[r²SCAN+rVV10] CaF₂(111) grown on WS₂(0001): work of separation per unit area = 0.25 J/m2, shortest distance across the interface = 2.98 Å, interface dipole barrier = 0.13 eV
[r²SCAN+rVV10] I4/mmm Cs2HgO2(101) on P21/m Bi2In4S9(100): work of separation per unit area = 0.38 J/m2, shortest distance across the interface = 2.07 Å, interface dipole barrier = -2.10 eV
[r²SCAN+rVV10] tetragonal ZrO₂(100) grown on ScAuSn(110): work of separation per unit area = 1.87 J/m2, shortest distance across the interface = 2.09 Å, interface dipole barrier = -2.11 eV
[r²SCAN+rVV10] SnO(001) grown on ScNiSb(100): work of separation per unit area = 0.95 J/m2, shortest distance across the interface = 2.52 Å, interface dipole barrier = 0.01 eV